First-principles data

RPBE run on MoP (molybdenum phosphide) [#187], WC-type structure, in shear on (0001) along [1-100], other stresses relaxed finished: shear component of the Cauchy stress at an imposed shear strain of 19.2% = 19.7 GPa, shear component of the Cauchy stress at an imposed shear strain of 21% = 19.0 GPa
r2SCAN on r2SCAN+rVV10 geometries run on pristine (010) facet of β-phase Ga2O3, surface Ga atom (bonded to 3 O, and to O of the adsorbate; 0.2 Å below the adsorbate-free surface's top heavy atom; one of 2 alike) beside intact adsorbed Mo(CO)6, coverage 0.73 per nm² (remark: the surface is metastable, as it has a lower form) finished: ground-state Bader charge of Ga = 1.89 e, final-state partial charge on Ga from Bader analysis, including the charge of the core hole = 2.28 e, range (max − min) of Ga 2p3/2 shifts over like atoms in the initial-state approximation = 0.32 eV